Relaxed structures from a DFT study of EtOH adsorbed on α-quartz SiO2(0001) with 9.7 F per nm²

They can include metastable forms and reference structures, such as a clean host or a free molecule. Learned potentials proposed many of the starting structures, and made any amorphous part.

A slab (C2F14H20O71Si35), relaxed in r2SCAN+rVV10 with the first 56 atoms held:
142
Lattice="12.8783 0 0 -6.4392 11.153 0 0 0 31" pbc="T T F"
O 4.898 0.035 5
H 0.004 0.703 5.009
O 0.299 1.628 5
H 8.283 2.296 5.009
O 8.578 3.221 5
H 3.683 3.89 5.009
O 3.978 4.815 5
H -0.916 5.483 5.009
O -0.621 6.408 5
H 7.363 7.076 5.009
O 7.658 8.001 5
H 2.764 8.669 5.009
O 3.058 9.595 5
H -1.836 10.263 5.009
H 6.634 0.006 5.192
H 2.035 1.599 5.192
H 10.314 3.192 5.192
H 5.714 4.786 5.192
H 1.115 6.379 5.192
H -3.485 7.972 5.192
H 4.794 9.565 5.192
O 7.541 0.274 5.441
O 2.942 1.867 5.441
O -1.658 3.46 5.441
O 6.621 5.053 5.441
O 2.022 6.647 5.441
O -2.578 8.24 5.441
O 5.701 9.833 5.441
Si 4.106 0.968 6.098
Si -0.493 2.562 6.098
Si 7.786 4.155 6.098
Si 3.187 5.748 6.098
Si -1.413 7.341 6.098
Si 6.866 8.935 6.098
Si 2.267 10.528 6.098
O 9.677 0.513 6.697
O 5.077 2.107 6.697
O 0.478 3.7 6.697
O 8.757 5.293 6.697
O 4.157 6.887 6.697
O -0.442 8.48 6.697
O -5.042 10.073 6.697
O -0.869 1.538 7.291
O 7.41 3.131 7.291
O 2.81 4.724 7.291
O -1.789 6.317 7.291
O 6.49 7.911 7.291
O 1.891 9.504 7.291
O -2.709 11.097 7.291
Si 10.744 0.739 7.89
Si 6.144 2.333 7.89
Si 1.545 3.926 7.89
Si -3.054 5.519 7.89
Si 5.224 7.113 7.89
Si 0.625 8.706 7.89
Si -3.974 10.299 7.89
O 6.639 0.922 8.494
O 2.032 2.51 8.483
O 10.318 4.107 8.494
O 5.721 5.701 8.491
O 1.121 7.296 8.495
O -3.479 8.886 8.486
O 4.801 10.48 8.484
O 10.048 1.575 9.089
O 5.446 3.17 9.085
O 0.858 4.761 9.092
O 9.122 6.353 9.084
O 4.535 7.953 9.09
O -0.073 9.54 9.087
O -4.683 11.133 9.077
Si 1.699 1.472 9.678
Si 9.996 3.07 9.691
Si 5.396 4.664 9.687
Si 0.805 6.256 9.691
Si -3.811 7.852 9.684
Si 4.501 9.45 9.694
Si -0.135 11.036 9.686
O 4.836 0.143 10.295
O 0.23 1.74 10.286
O 8.532 3.33 10.316
O 3.931 4.933 10.304
O -0.66 6.502 10.312
O 7.61 8.113 10.31
O 3.032 9.717 10.316
O -2.7 8.034 10.844
O 7.394 0.068 10.87
O 2.783 1.675 10.856
O -1.795 3.268 10.872
O 6.483 4.847 10.871
O 1.89 6.458 10.874
O 5.596 9.666 10.857
Si 4.072 0.94 11.48
Si -0.488 2.55 11.485
Si 7.781 4.133 11.501
Si 3.203 5.753 11.491
Si -1.415 7.322 11.48
Si 6.923 8.989 11.497
Si 2.276 10.535 11.483
O 9.664 0.525 12.111
O 5.045 2.087 12.085
O 0.501 3.672 12.095
O 8.749 5.257 12.14
O 4.176 6.886 12.098
O -0.437 8.454 12.102
O -4.958 10.099 12.065
O -0.872 1.542 12.684
O 7.382 3.105 12.682
O 2.815 4.743 12.69
O -1.797 6.321 12.688
O 6.49 7.979 12.689
O 1.89 9.522 12.687
O -2.734 11.082 12.667
Si 10.805 0.651 13.244
Si 6.15 2.248 13.235
Si 1.622 3.829 13.238
Si 5.31 7.057 13.231
Si 0.699 8.61 13.222
Si -2.983 5.409 13.255
Si -3.902 10.188 13.361
F -3.579 8.63 13.513
F 10.482 4 13.638
F 5.895 5.648 13.626
F 4.901 10.38 13.635
F 6.674 0.828 13.689
F 2.204 2.428 13.653
F 1.261 7.217 13.679
F -4.917 10.776 14.424
F 10.193 1.279 14.54
F 5.528 2.91 14.509
F 0.986 4.457 14.523
F 4.667 7.652 14.529
F 0.043 9.255 14.508
F 9.31 6.016 14.574
H -1.681 10.292 14.685
O -2.603 10.364 14.968
H -2.571 8.504 15.899
C -2.785 9.544 16.155
H -3.844 9.635 16.392
H -0.854 9.979 17.01
C -1.911 10.051 17.274
H -2.145 11.089 17.507
H -2.073 9.448 18.168

A slab (C2F14H20O71Si35), relaxed in r2SCAN+rVV10 with the first 56 atoms held:
142
Lattice="12.8783 0 0 -6.4392 11.153 0 0 0 31" pbc="T T F"
O 4.898 0.035 5
H 0.004 0.703 5.009
O 0.299 1.628 5
H 8.283 2.296 5.009
O 8.578 3.221 5
H 3.683 3.89 5.009
O 3.978 4.815 5
H -0.916 5.483 5.009
O -0.621 6.408 5
H 7.363 7.076 5.009
O 7.658 8.001 5
H 2.764 8.669 5.009
O 3.058 9.595 5
H -1.836 10.263 5.009
H 6.634 0.006 5.192
H 2.035 1.599 5.192
H 10.314 3.192 5.192
H 5.714 4.786 5.192
H 1.115 6.379 5.192
H -3.485 7.972 5.192
H 4.794 9.565 5.192
O 7.541 0.274 5.441
O 2.942 1.867 5.441
O -1.658 3.46 5.441
O 6.621 5.053 5.441
O 2.022 6.647 5.441
O -2.578 8.24 5.441
O 5.701 9.833 5.441
Si 4.106 0.968 6.098
Si -0.493 2.562 6.098
Si 7.786 4.155 6.098
Si 3.187 5.748 6.098
Si -1.413 7.341 6.098
Si 6.866 8.935 6.098
Si 2.267 10.528 6.098
O 9.677 0.513 6.697
O 5.077 2.107 6.697
O 0.478 3.7 6.697
O 8.757 5.293 6.697
O 4.157 6.887 6.697
O -0.442 8.48 6.697
O -5.042 10.073 6.697
O -0.869 1.538 7.291
O 7.41 3.131 7.291
O 2.81 4.724 7.291
O -1.789 6.317 7.291
O 6.49 7.911 7.291
O 1.891 9.504 7.291
O -2.709 11.097 7.291
Si 10.744 0.739 7.89
Si 6.144 2.333 7.89
Si 1.545 3.926 7.89
Si -3.054 5.519 7.89
Si 5.224 7.113 7.89
Si 0.625 8.706 7.89
Si -3.974 10.299 7.89
O 6.651 0.923 8.486
O 2.036 2.511 8.48
O 10.318 4.107 8.493
O 5.721 5.702 8.493
O 1.115 7.293 8.493
O -3.479 8.889 8.495
O 4.804 10.482 8.492
O 10.045 1.574 9.086
O 5.444 3.167 9.085
O 0.846 4.76 9.088
O 9.129 6.355 9.086
O 4.523 7.949 9.083
O -0.073 9.544 9.085
O -4.673 11.136 9.084
Si 1.711 1.479 9.681
Si 9.99 3.069 9.688
Si 5.392 4.663 9.687
Si 0.79 6.255 9.688
Si -3.811 7.85 9.689
Si 4.479 9.443 9.688
Si -0.126 11.042 9.681
O 4.848 0.17 10.283
O 0.244 1.744 10.296
O 8.524 3.329 10.305
O 3.924 4.931 10.296
O -0.675 6.518 10.309
O 7.598 8.103 10.297
O 3.01 9.713 10.297
O 7.397 0.072 10.868
O 2.802 1.695 10.851
O -1.8 3.261 10.87
O 6.476 4.845 10.872
O 1.878 6.451 10.868
O -2.725 8.037 10.874
O 5.563 9.628 10.871
Si 4.094 0.963 11.477
Si -0.491 2.554 11.487
Si 7.779 4.131 11.496
Si 3.189 5.744 11.485
Si -1.421 7.328 11.493
Si 6.878 8.927 11.493
Si 2.271 10.525 11.482
O 9.679 0.502 12.103
O 5.066 2.081 12.12
O 0.484 3.685 12.101
O 8.752 5.262 12.115
O 4.159 6.877 12.096
O -0.442 8.456 12.115
O -5.022 10.045 12.092
O -2.746 11.076 12.626
O -0.87 1.54 12.682
O 7.396 3.111 12.684
O 2.809 4.732 12.682
O -1.804 6.32 12.692
O 6.489 7.906 12.684
O 1.894 9.503 12.676
Si 10.81 0.641 13.242
Si 1.614 3.828 13.239
Si 5.285 7.017 13.24
Si 0.709 8.588 13.227
Si 6.195 2.216 13.257
Si -3 5.415 13.252
Si -3.945 10.257 13.293
F 6.778 0.804 13.643
F 2.19 2.419 13.633
F 10.458 4.007 13.65
F 5.841 5.6 13.641
F 1.279 7.178 13.624
F 4.93 10.378 13.636
F -3.437 8.839 13.753
F -4.756 10.938 14.446
F 10.191 1.266 14.535
F 0.993 4.448 14.533
F 9.262 6.041 14.545
F 4.658 7.643 14.528
F 0.106 9.197 14.546
F 5.605 2.858 14.553
H -1.438 10.329 15.151
O -2.17 10.949 15.229
H 2.421 1.409 16.222
C -2.558 11.033 16.61
H 4.021 2.024 16.658
H -3.287 10.245 16.832
C 3.287 1.245 16.863
H -1.681 10.871 17.244
H 2.967 1.329 17.903

A slab (C2F14H20O71Si35), relaxed in r2SCAN+rVV10 with the first 56 atoms held:
142
Lattice="12.8783 0 0 -6.4392 11.153 0 0 0 31" pbc="T T F"
O 4.898 0.035 5
H 0.004 0.703 5.009
O 0.299 1.628 5
H 8.283 2.296 5.009
O 8.578 3.221 5
H 3.683 3.89 5.009
O 3.978 4.815 5
H -0.916 5.483 5.009
O -0.621 6.408 5
H 7.363 7.076 5.009
O 7.658 8.001 5
H 2.764 8.669 5.009
O 3.058 9.595 5
H -1.836 10.263 5.009
H 6.634 0.006 5.192
H 2.035 1.599 5.192
H 10.314 3.192 5.192
H 5.714 4.786 5.192
H 1.115 6.379 5.192
H -3.485 7.972 5.192
H 4.794 9.565 5.192
O 7.541 0.274 5.441
O 2.942 1.867 5.441
O -1.658 3.46 5.441
O 6.621 5.053 5.441
O 2.022 6.647 5.441
O -2.578 8.24 5.441
O 5.701 9.833 5.441
Si 4.106 0.968 6.098
Si -0.493 2.562 6.098
Si 7.786 4.155 6.098
Si 3.187 5.748 6.098
Si -1.413 7.341 6.098
Si 6.866 8.935 6.098
Si 2.267 10.528 6.098
O 9.677 0.513 6.697
O 5.077 2.107 6.697
O 0.478 3.7 6.697
O 8.757 5.293 6.697
O 4.157 6.887 6.697
O -0.442 8.48 6.697
O -5.042 10.073 6.697
O -0.869 1.538 7.291
O 7.41 3.131 7.291
O 2.81 4.724 7.291
O -1.789 6.317 7.291
O 6.49 7.911 7.291
O 1.891 9.504 7.291
O -2.709 11.097 7.291
Si 10.744 0.739 7.89
Si 6.144 2.333 7.89
Si 1.545 3.926 7.89
Si -3.054 5.519 7.89
Si 5.224 7.113 7.89
Si 0.625 8.706 7.89
Si -3.974 10.299 7.89
O 6.651 0.923 8.486
O 2.038 2.513 8.483
O 10.32 4.107 8.492
O 5.721 5.702 8.493
O 1.115 7.294 8.494
O -3.48 8.888 8.495
O 4.805 10.482 8.493
O 10.045 1.574 9.086
O 5.444 3.167 9.085
O 0.844 4.761 9.086
O 9.128 6.354 9.086
O 4.52 7.948 9.082
O -0.073 9.545 9.085
O -4.67 11.137 9.086
Si 1.716 1.48 9.685
Si 9.991 3.07 9.687
Si 5.391 4.663 9.687
Si 0.787 6.255 9.688
Si -3.813 7.849 9.689
Si 4.475 9.442 9.686
Si -0.125 11.043 9.682
O 4.851 0.174 10.289
O 0.249 1.744 10.3
O 8.524 3.334 10.299
O 3.922 4.931 10.296
O -0.678 6.519 10.308
O 7.595 8.101 10.295
O 3.005 9.712 10.293
O 7.399 0.074 10.869
O 2.807 1.694 10.857
O -1.8 3.259 10.869
O 6.474 4.845 10.872
O 1.874 6.448 10.869
O -2.729 8.037 10.876
O 5.555 9.621 10.872
Si 4.097 0.96 11.486
Si -0.491 2.554 11.488
Si 7.779 4.132 11.493
Si 3.185 5.741 11.485
Si -1.423 7.329 11.493
Si 6.868 8.916 11.492
Si 2.271 10.523 11.482
O 9.683 0.497 12.102
O 5.066 2.072 12.145
O 0.48 3.687 12.105
O 8.751 5.264 12.112
O 4.154 6.875 12.098
O -0.444 8.457 12.114
O -5.036 10.037 12.097
O -2.749 11.064 12.625
O -0.869 1.538 12.684
O 7.401 3.107 12.676
O 2.807 4.729 12.682
O -1.805 6.321 12.692
O 6.487 7.894 12.682
O 1.894 9.499 12.674
Si 10.811 0.639 13.243
Si 1.611 3.827 13.242
Si 5.28 7.009 13.242
Si 0.706 8.59 13.227
Si 6.21 2.21 13.267
Si -3.003 5.417 13.251
Si -3.955 10.252 13.285
F 6.81 0.802 13.642
F 2.185 2.417 13.633
F 10.453 4.008 13.65
F 5.831 5.591 13.643
F 1.272 7.18 13.629
F 4.933 10.377 13.638
F -3.423 8.853 13.772
F 10.19 1.262 14.534
F 0.994 4.45 14.536
F 9.257 6.044 14.542
F 4.658 7.64 14.53
F 0.105 9.208 14.542
F -4.731 10.943 14.453
F 5.647 2.86 14.57
H -1.305 10.531 15.142
O -2.039 11.146 15.244
H 2.348 1.259 16.35
H 3.762 2.324 16.332
C 4.224 0.249 16.644
C 3.32 1.446 16.805
H 5.199 0.444 17.105
H -2.651 10.521 17.13
H 3.17 1.66 17.864

A slab (C2F14H20O71Si35), relaxed in r2SCAN+rVV10 with the first 56 atoms held:
142
Lattice="12.8783 0 0 -6.4392 11.153 0 0 0 31" pbc="T T F"
O 4.898 0.035 5
H 0.004 0.703 5.009
O 0.299 1.628 5
H 8.283 2.296 5.009
O 8.578 3.221 5
H 3.683 3.89 5.009
O 3.978 4.815 5
H -0.916 5.483 5.009
O -0.621 6.408 5
H 7.363 7.076 5.009
O 7.658 8.001 5
H 2.764 8.669 5.009
O 3.058 9.595 5
H -1.836 10.263 5.009
H 6.634 0.006 5.192
H 2.035 1.599 5.192
H 10.314 3.192 5.192
H 5.714 4.786 5.192
H 1.115 6.379 5.192
H -3.485 7.972 5.192
H 4.794 9.565 5.192
O 7.541 0.274 5.441
O 2.942 1.867 5.441
O -1.658 3.46 5.441
O 6.621 5.053 5.441
O 2.022 6.647 5.441
O -2.578 8.24 5.441
O 5.701 9.833 5.441
Si 4.106 0.968 6.098
Si -0.493 2.562 6.098
Si 7.786 4.155 6.098
Si 3.187 5.748 6.098
Si -1.413 7.341 6.098
Si 6.866 8.935 6.098
Si 2.267 10.528 6.098
O 9.677 0.513 6.697
O 5.077 2.107 6.697
O 0.478 3.7 6.697
O 8.757 5.293 6.697
O 4.157 6.887 6.697
O -0.442 8.48 6.697
O -5.042 10.073 6.697
O -0.869 1.538 7.291
O 7.41 3.131 7.291
O 2.81 4.724 7.291
O -1.789 6.317 7.291
O 6.49 7.911 7.291
O 1.891 9.504 7.291
O -2.709 11.097 7.291
Si 10.744 0.739 7.89
Si 6.144 2.333 7.89
Si 1.545 3.926 7.89
Si -3.054 5.519 7.89
Si 5.224 7.113 7.89
Si 0.625 8.706 7.89
Si -3.974 10.299 7.89
O 6.65 0.923 8.487
O 2.036 2.511 8.48
O 10.317 4.107 8.494
O 5.721 5.702 8.493
O 1.116 7.294 8.493
O -3.479 8.889 8.495
O 4.804 10.482 8.492
O 10.045 1.574 9.087
O 5.444 3.168 9.085
O 0.847 4.761 9.088
O 9.128 6.355 9.086
O 4.523 7.949 9.084
O -0.073 9.543 9.086
O -4.674 11.136 9.084
Si 1.709 1.479 9.681
Si 9.99 3.069 9.689
Si 5.393 4.663 9.687
Si 0.791 6.255 9.688
Si -3.811 7.85 9.689
Si 4.48 9.444 9.688
Si -0.127 11.041 9.682
O 4.846 0.168 10.283
O 0.242 1.743 10.295
O 8.524 3.328 10.307
O 3.924 4.931 10.296
O -0.673 6.518 10.31
O 7.598 8.104 10.297
O 3.011 9.713 10.298
O 7.397 0.072 10.868
O 2.8 1.693 10.852
O -1.8 3.261 10.871
O 6.476 4.844 10.872
O 1.879 6.451 10.868
O -2.724 8.037 10.873
O 5.564 9.63 10.87
Si 4.092 0.961 11.476
Si -0.491 2.553 11.487
Si 7.778 4.13 11.498
Si 3.19 5.744 11.485
Si -1.421 7.328 11.493
Si 6.88 8.93 11.493
Si 2.271 10.526 11.483
O 9.678 0.503 12.105
O 5.064 2.082 12.116
O 0.485 3.683 12.101
O 8.751 5.261 12.117
O 4.161 6.877 12.096
O -0.443 8.455 12.118
O -5.018 10.048 12.089
O -2.745 11.077 12.629
O -0.87 1.538 12.682
O 7.393 3.11 12.685
O 2.81 4.732 12.682
O -1.804 6.319 12.692
O 6.49 7.91 12.684
O 1.893 9.503 12.677
Si 10.81 0.641 13.243
Si 1.614 3.829 13.239
Si 5.287 7.019 13.239
Si 0.71 8.586 13.227
Si 6.191 2.216 13.256
Si -2.999 5.414 13.253
Si -3.944 10.255 13.297
F 6.768 0.802 13.644
F 2.19 2.421 13.638
F 10.459 4.006 13.65
F 5.845 5.603 13.64
F 1.281 7.177 13.623
F 4.928 10.377 13.636
F -3.449 8.827 13.743
F -4.77 10.934 14.441
F 10.192 1.266 14.536
F 0.991 4.452 14.531
F 9.264 6.038 14.547
F 4.659 7.644 14.528
F 0.108 9.193 14.548
F 5.596 2.855 14.551
H -1.47 10.272 15.126
O -2.211 10.879 15.218
H 2.454 1.382 16.264
C -2.619 10.911 16.596
H 4.073 1.885 16.77
H -3.391 10.151 16.763
C 3.293 1.136 16.914
H -1.762 10.669 17.232
H 2.952 1.18 17.95

A slab (C2F14H20O71Si35), relaxed in r2SCAN+rVV10 with the first 56 atoms held:
142
Lattice="12.8783 0 0 -6.4392 11.153 0 0 0 31" pbc="T T F"
O 4.898 0.035 5
H 0.004 0.703 5.009
O 0.299 1.628 5
H 8.283 2.296 5.009
O 8.578 3.221 5
H 3.683 3.89 5.009
O 3.978 4.815 5
H -0.916 5.483 5.009
O -0.621 6.408 5
H 7.363 7.076 5.009
O 7.658 8.001 5
H 2.764 8.669 5.009
O 3.058 9.595 5
H -1.836 10.263 5.009
H 6.634 0.006 5.192
H 2.035 1.599 5.192
H 10.314 3.192 5.192
H 5.714 4.786 5.192
H 1.115 6.379 5.192
H -3.485 7.972 5.192
H 4.794 9.565 5.192
O 7.541 0.274 5.441
O 2.942 1.867 5.441
O -1.658 3.46 5.441
O 6.621 5.053 5.441
O 2.022 6.647 5.441
O -2.578 8.24 5.441
O 5.701 9.833 5.441
Si 4.106 0.968 6.098
Si -0.493 2.562 6.098
Si 7.786 4.155 6.098
Si 3.187 5.748 6.098
Si -1.413 7.341 6.098
Si 6.866 8.935 6.098
Si 2.267 10.528 6.098
O 9.677 0.513 6.697
O 5.077 2.107 6.697
O 0.478 3.7 6.697
O 8.757 5.293 6.697
O 4.157 6.887 6.697
O -0.442 8.48 6.697
O -5.042 10.073 6.697
O -0.869 1.538 7.291
O 7.41 3.131 7.291
O 2.81 4.724 7.291
O -1.789 6.317 7.291
O 6.49 7.911 7.291
O 1.891 9.504 7.291
O -2.709 11.097 7.291
Si 10.744 0.739 7.89
Si 6.144 2.333 7.89
Si 1.545 3.926 7.89
Si -3.054 5.519 7.89
Si 5.224 7.113 7.89
Si 0.625 8.706 7.89
Si -3.974 10.299 7.89
O 6.64 0.922 8.49
O 2.04 2.514 8.489
O 10.321 4.108 8.49
O 5.72 5.701 8.49
O 1.119 7.294 8.491
O -3.479 8.887 8.492
O 4.802 10.481 8.49
O 10.046 1.575 9.086
O 5.446 3.169 9.086
O 0.845 4.762 9.085
O 9.127 6.354 9.086
O 4.523 7.948 9.084
O -0.073 9.542 9.086
O -4.671 11.136 9.086
Si 1.716 1.478 9.687
Si 9.997 3.071 9.688
Si 5.394 4.665 9.686
Si 0.793 6.257 9.687
Si -3.806 7.85 9.687
Si 4.473 9.443 9.685
Si -0.125 11.037 9.687
O 4.849 0.15 10.303
O 0.251 1.741 10.305
O 8.531 3.337 10.304
O 3.928 4.929 10.303
O -0.672 6.525 10.305
O 7.603 8.108 10.297
O 3.006 9.71 10.297
O 7.403 0.078 10.866
O 2.808 1.677 10.862
O -1.792 3.263 10.866
O 6.483 4.857 10.865
O 1.883 6.45 10.865
O -2.72 8.043 10.869
O 5.559 9.63 10.866
Si 4.109 0.964 11.489
Si -0.485 2.558 11.492
Si 7.793 4.157 11.487
Si 3.191 5.746 11.488
Si -1.41 7.341 11.491
Si 6.869 8.926 11.485
Si 2.273 10.525 11.486
O 9.688 0.503 12.094
O 5.09 2.089 12.107
O 0.491 3.688 12.101
O 8.765 5.29 12.097
O 4.166 6.88 12.094
O -0.436 8.475 12.101
O -5.031 10.057 12.085
O -0.869 1.547 12.688
O 7.412 3.147 12.687
O 2.813 4.738 12.688
O -1.79 6.332 12.69
O 6.491 7.916 12.686
O 1.894 9.511 12.682
O -2.72 11.106 12.681
Si 10.808 0.648 13.244
Si 6.225 2.23 13.237
Si 1.614 3.835 13.247
Si -2.992 5.435 13.246
Si 5.286 7.023 13.243
Si 0.693 8.613 13.241
Si -3.929 10.223 13.249
F 6.809 0.822 13.623
F 2.194 2.426 13.635
F 10.451 4.02 13.639
F 5.848 5.607 13.639
F 1.258 7.198 13.631
F 4.935 10.388 13.638
F -3.36 8.819 13.674
F 10.175 1.274 14.527
F 5.607 2.839 14.543
F 0.988 4.46 14.533
F 9.258 6.061 14.531
F 4.66 7.65 14.529
F 0.077 9.238 14.534
F -4.588 10.872 14.505
H 4.634 0.016 15.143
C 4.686 0.154 16.233
H 4.321 2.066 16.231
H 5.746 0.288 16.485
O 3.924 1.288 16.63
H -1.774 9.196 16.633
H -3.368 9.97 16.701
C -2.311 10.095 16.938
H -2.217 10.209 18.019
